Simulation summary

r2SCAN+rVV10 run on Rh3Se8 [R-3] finished: density = 7.28 g/cm³, energy above competing phases = -45 meV/atom, cohesive energy = 4.03 eV/atom, states at Fermi level = 0.29 per eV per atom
r2SCAN run on Ba2Ir3O8 [C2/m] finished: density = 8.27 g/cm³, energy above competing phases = 42 meV/atom, cohesive energy = 5.29 eV/atom
r2SCAN+rVV10 run on Pt5ZnAs [P4/mmm] finished: density = 17.09 g/cm³, energy above competing phases = 6 meV/atom, cohesive energy = 5.39 eV/atom, states at Fermi level = 0.45 per eV per atom
r2SCAN run on WBe8Si7As12P4 [P1] finished: density = 4.12 g/cm³, energy above competing phases = 87 meV/atom, cohesive energy = 3.96 eV/atom
r2SCAN run on V3GaH3 [Pm-3n] finished: density = 6.08 g/cm³, energy above competing phases = 9 meV/atom, cohesive energy = 3.68 eV/atom, states at Fermi level = 0.34 per eV per atom
r2SCAN+rVV10 run on anti-K2NiF4-type Sr4P2O finished: density = 3.90 g/cm³, energy above competing phases = -32 meV/atom, cohesive energy = 4.34 eV/atom
r2SCAN run on ErZrN2 [R-3m] finished: density = 9.26 g/cm³, energy above competing phases = -5 meV/atom, states at Fermi level = 0.23 per eV per atom
r2SCAN run on SnTaNbO6 [Cm] finished: density = 6.06 g/cm³, energy above competing phases = 86 meV/atom, cohesive energy = 6.43 eV/atom
r2SCAN run on β-NiZn [Pm-3m] finished: density = 8.90 g/cm³, energy above competing phases = 11 meV/atom, cohesive energy = 3.30 eV/atom, states at Fermi level = 0.39 per eV per atom
r2SCAN+rVV10 run on Ba2Ni2Ir [R-3m] finished: density = 6.87 g/cm³, energy above competing phases = 1 meV/atom, cohesive energy = 4.49 eV/atom, states at Fermi level = 0.42 per eV per atom
r2SCAN+rVV10 run on Bi4InSe7 [P3m1] finished: density = 7.14 g/cm³, energy above competing phases = 5 meV/atom, cohesive energy = 3.12 eV/atom
r2SCAN+U run on Fe2BP3O12 [P6_3/m] finished: density = 3.25 g/cm³, energy above competing phases = -3 meV/atom [lab value: density = 3.263 g/cm³ (hexagonal, single crystal, calculated from X-ray cell)]
r2SCAN+rVV10 run on Li3Tm4Te8 [P-3m1] finished: density = 6.55 g/cm³, energy above competing phases = 36 meV/atom, states at Fermi level = 0.25 per eV per atom
r2SCAN run on La2Ir2Ga [C2/c] finished: density = 10.95 g/cm³, energy above competing phases = -21 meV/atom, cohesive energy = 5.84 eV/atom, states at Fermi level = 0.44 per eV per atom
r2SCAN run on Sr7SnTa32O88 [P312] finished: density = 7.85 g/cm³, energy above competing phases = 2 meV/atom, cohesive energy = 7.24 eV/atom
r2SCAN run on CaCoTi(PO4)3 [R3c] finished: density = 3.14 g/cm³, energy above competing phases = 25 meV/atom, cohesive energy = 5.67 eV/atom